Calculated properties

- tetragonal La3AgIn2Se8 (No. 122), temperature: 300, mass of: Ag, mass: 23.0: Boltzmann equation in r²SCAN, with Ag's mass set to 23 share of κ_lat due to interband phonon tunnelling at 300 K (r2SCAN, Boltzmann equation, mass substitution on one element) 54.99 %, four-phonon contribution to the total scattering rate of heat-carrying phonons at 300 K with one element's mass modified (BTE, r2SCAN) 24.1 %, mean free path Λ50 at which the normalized cumulative κ_lat reaches 0.5 (r²SCAN BTE, one element's mass modified, T = 300 K) 17.4 nm, κL along a at 300 K (BTE, r2SCAN, one element's mass modified) 0.43 W/mK, κL along b at 300 K (r2SCAN, phonon BTE, modified mass for one element) 0.43 W/mK, c-axis lattice thermal conductivity at 300 K from the Boltzmann transport equation in r2SCAN with the atomic mass of one element altered 0.48 W/mK
- rhombohedral Co4Sn6Te3S3 (No. 148), temperature: 300, mass of: S, mass: 127.6: Boltzmann equation in r²SCAN, with S's mass set to 127.6 share of κ_lat due to interband phonon tunnelling at 300 K (r2SCAN, Boltzmann equation, mass substitution on one element) 23.97 %, four-phonon contribution to the total scattering rate of heat-carrying phonons at 300 K with one element's mass modified (BTE, r2SCAN) 19.9 %, mean free path Λ50 at which the normalized cumulative κ_lat reaches 0.5 (r²SCAN BTE, one element's mass modified, T = 300 K) 10.1 nm, κL along a at 300 K (BTE, r2SCAN, one element's mass modified) 0.88 W/mK, κL along b at 300 K (r2SCAN, phonon BTE, modified mass for one element) 0.88 W/mK, c-axis lattice thermal conductivity at 300 K from the Boltzmann transport equation in r2SCAN with the atomic mass of one element altered 0.95 W/mK
- tetragonal AgCuBeSnTe4 (No. 82), temperature: 300, mass of: Ag, mass: 197.0: Boltzmann equation in r²SCAN+rVV10, with Ag's mass set to 197 share of κ_lat due to interband phonon tunnelling at 300 K (r2SCAN, Boltzmann equation, mass substitution on one element) 1.65 %, four-phonon contribution to the total scattering rate of heat-carrying phonons at 300 K with one element's mass modified (BTE, r2SCAN) 16.8 %, mean free path Λ50 at which the normalized cumulative κ_lat reaches 0.5 (r²SCAN BTE, one element's mass modified, T = 300 K) 201.6 nm, κL along a at 300 K (BTE, r2SCAN, one element's mass modified) 3.41 W/mK, κL along b at 300 K (r2SCAN, phonon BTE, modified mass for one element) 3.41 W/mK, c-axis lattice thermal conductivity at 300 K from the Boltzmann transport equation in r2SCAN with the atomic mass of one element altered 2.86 W/mK
- trigonal DyYO2S (No. 156), temperature: 300, mass of: Dy, mass: 88.9: Boltzmann equation in r²SCAN, with Dy's mass set to 88.9 share of κ_lat due to interband phonon tunnelling at 300 K (r2SCAN, Boltzmann equation, mass substitution on one element) 1.00 %, four-phonon contribution to the total scattering rate of heat-carrying phonons at 300 K with one element's mass modified (BTE, r2SCAN) 3.0 %, mean free path Λ50 at which the normalized cumulative κ_lat reaches 0.5 (r²SCAN BTE, one element's mass modified, T = 300 K) 63.3 nm, κL along a at 300 K (BTE, r2SCAN, one element's mass modified) 18.00 W/mK, κL along b at 300 K (r2SCAN, phonon BTE, modified mass for one element) 18.00 W/mK, c-axis lattice thermal conductivity at 300 K from the Boltzmann transport equation in r2SCAN with the atomic mass of one element altered 12.98 W/mK
- tetragonal Cs2MgSnTe4 (No. 121), temperature: 300, mass of: Cs, mass: 204.4: Boltzmann equation in r²SCAN+rVV10, with Cs's mass set to 204.4 share of κ_lat due to interband phonon tunnelling at 300 K (r2SCAN, Boltzmann equation, mass substitution on one element) 5.12 %, four-phonon contribution to the total scattering rate of heat-carrying phonons at 300 K with one element's mass modified (BTE, r2SCAN) 10.4 %, mean free path Λ50 at which the normalized cumulative κ_lat reaches 0.5 (r²SCAN BTE, one element's mass modified, T = 300 K) 13.9 nm, κL along a at 300 K (BTE, r2SCAN, one element's mass modified) 0.72 W/mK, κL along b at 300 K (r2SCAN, phonon BTE, modified mass for one element) 0.72 W/mK, c-axis lattice thermal conductivity at 300 K from the Boltzmann transport equation in r2SCAN with the atomic mass of one element altered 1.45 W/mK
- orthorhombic CsRb2VTe4 (No. 62), temperature: 300, mass of: Rb, mass: 132.9: Boltzmann equation in r²SCAN+rVV10, with Rb's mass set to 132.9 share of κ_lat due to interband phonon tunnelling at 300 K (r2SCAN, Boltzmann equation, mass substitution on one element) 40.00 %, four-phonon contribution to the total scattering rate of heat-carrying phonons at 300 K with one element's mass modified (BTE, r2SCAN) 14.0 %, mean free path Λ50 at which the normalized cumulative κ_lat reaches 0.5 (r²SCAN BTE, one element's mass modified, T = 300 K) 10.0 nm, κL along a at 300 K (BTE, r2SCAN, one element's mass modified) 0.25 W/mK, κL along b at 300 K (r2SCAN, phonon BTE, modified mass for one element) 0.27 W/mK, c-axis lattice thermal conductivity at 300 K from the Boltzmann transport equation in r2SCAN with the atomic mass of one element altered 0.26 W/mK
- orthorhombic GeSiO4 (No. 65), temperature: 300, grain: 20, mass of: Si, mass: 72.6: Boltzmann equation in r²SCAN, with Si's mass set to 72.6 share of κ_lat due to interband phonon tunnelling at 300 K (r2SCAN, Boltzmann equation, mass substitution on one element) 0.63 %, four-phonon contribution to the total scattering rate of heat-carrying phonons at 300 K with one element's mass modified (BTE, r2SCAN) 2.3 %, mean free path Λ50 at which the normalized cumulative κ_lat reaches 0.5 (r²SCAN BTE, one element's mass modified, T = 300 K) 68.4 nm, κL along a at 300 K (BTE, r2SCAN, one element's mass modified) 37.90 W/mK, κL along b at 300 K (r2SCAN, phonon BTE, modified mass for one element) 45.05 W/mK, c-axis lattice thermal conductivity at 300 K from the Boltzmann transport equation in r2SCAN with the atomic mass of one element altered 63.92 W/mK
- ThCoSb (F-43m), temperature: 300, mass of: Co, mass: 30.0: Boltzmann equation in r²SCAN, with Co's mass set to 30 share of κ_lat due to interband phonon tunnelling at 300 K (r2SCAN, Boltzmann equation, mass substitution on one element) 3.00 %, four-phonon contribution to the total scattering rate of heat-carrying phonons at 300 K with one element's mass modified (BTE, r2SCAN) 9.0 %, mean free path Λ50 at which the normalized cumulative κ_lat reaches 0.5 (r²SCAN BTE, one element's mass modified, T = 300 K) 27.5 nm, κL along a at 300 K (BTE, r2SCAN, one element's mass modified) 5.60 W/mK, κL along b at 300 K (r2SCAN, phonon BTE, modified mass for one element) 5.60 W/mK, c-axis lattice thermal conductivity at 300 K from the Boltzmann transport equation in r2SCAN with the atomic mass of one element altered 5.60 W/mK
- orthorhombic Ca2TaNbO4F2 (No. 28), temperature: 300, mass of: Nb, mass: 180.9: Boltzmann equation in r²SCAN, with Nb's mass set to 180.9 share of κ_lat due to interband phonon tunnelling at 300 K (r2SCAN, Boltzmann equation, mass substitution on one element) 3.13 %, four-phonon contribution to the total scattering rate of heat-carrying phonons at 300 K with one element's mass modified (BTE, r2SCAN) 7.0 %, mean free path Λ50 at which the normalized cumulative κ_lat reaches 0.5 (r²SCAN BTE, one element's mass modified, T = 300 K) 58.7 nm, κL along a at 300 K (BTE, r2SCAN, one element's mass modified) 20.38 W/mK, κL along b at 300 K (r2SCAN, phonon BTE, modified mass for one element) 3.83 W/mK, c-axis lattice thermal conductivity at 300 K from the Boltzmann transport equation in r2SCAN with the atomic mass of one element altered 19.71 W/mK
- zinc-blende MgSe (F-43m), temperature: 300, mass of: Se, mass: 32.1: Boltzmann equation in r²SCAN, with Se's mass set to 32.1 share of κ_lat due to interband phonon tunnelling at 300 K (r2SCAN, Boltzmann equation, mass substitution on one element) 0.76 %, four-phonon contribution to the total scattering rate of heat-carrying phonons at 300 K with one element's mass modified (BTE, r2SCAN) 12.6 %, mean free path Λ50 at which the normalized cumulative κ_lat reaches 0.5 (r²SCAN BTE, one element's mass modified, T = 300 K) 69.1 nm, κL along a at 300 K (BTE, r2SCAN, one element's mass modified) 30.96 W/mK, κL along b at 300 K (r2SCAN, phonon BTE, modified mass for one element) 30.96 W/mK, c-axis lattice thermal conductivity at 300 K from the Boltzmann transport equation in r2SCAN with the atomic mass of one element altered 30.96 W/mK
- YCuTe2 (P3m1), temperature: 300, mass of: Cu, mass: 107.9: Boltzmann equation in r²SCAN, with Cu's mass set to 107.9 share of κ_lat due to interband phonon tunnelling at 300 K (r2SCAN, Boltzmann equation, mass substitution on one element) 3.06 %, four-phonon contribution to the total scattering rate of heat-carrying phonons at 300 K with one element's mass modified (BTE, r2SCAN) 10.4 %, mean free path Λ50 at which the normalized cumulative κ_lat reaches 0.5 (r²SCAN BTE, one element's mass modified, T = 300 K) 66.7 nm, κL along a at 300 K (BTE, r2SCAN, one element's mass modified) 3.12 W/mK, κL along b at 300 K (r2SCAN, phonon BTE, modified mass for one element) 3.12 W/mK, c-axis lattice thermal conductivity at 300 K from the Boltzmann transport equation in r2SCAN with the atomic mass of one element altered 2.42 W/mK
- cubic Cs2RbBiTe3 (No. 198), temperature: 300, mass of: Rb, mass: 132.9: Boltzmann equation in r²SCAN+rVV10, with Rb's mass set to 132.9 share of κ_lat due to interband phonon tunnelling at 300 K (r2SCAN, Boltzmann equation, mass substitution on one element) 60.83 %, four-phonon contribution to the total scattering rate of heat-carrying phonons at 300 K with one element's mass modified (BTE, r2SCAN) 15.3 %, mean free path Λ50 at which the normalized cumulative κ_lat reaches 0.5 (r²SCAN BTE, one element's mass modified, T = 300 K) 5.3 nm, κL along a at 300 K (BTE, r2SCAN, one element's mass modified) 0.15 W/mK, κL along b at 300 K (r2SCAN, phonon BTE, modified mass for one element) 0.15 W/mK, c-axis lattice thermal conductivity at 300 K from the Boltzmann transport equation in r2SCAN with the atomic mass of one element altered 0.15 W/mK
- hexagonal PbLa4Si3O13 (No. 173), temperature: 300, mass of: Pb, mass: 137.3: Boltzmann equation in r²SCAN, with Pb's mass set to 137.3 share of κ_lat due to interband phonon tunnelling at 300 K (r2SCAN, Boltzmann equation, mass substitution on one element) 47.06 %, four-phonon contribution to the total scattering rate of heat-carrying phonons at 300 K with one element's mass modified (BTE, r2SCAN) 16.7 %, mean free path Λ50 at which the normalized cumulative κ_lat reaches 0.5 (r²SCAN BTE, one element's mass modified, T = 300 K) 12.0 nm, κL along a at 300 K (BTE, r2SCAN, one element's mass modified) 1.14 W/mK, κL along b at 300 K (r2SCAN, phonon BTE, modified mass for one element) 1.14 W/mK, c-axis lattice thermal conductivity at 300 K from the Boltzmann transport equation in r2SCAN with the atomic mass of one element altered 1.37 W/mK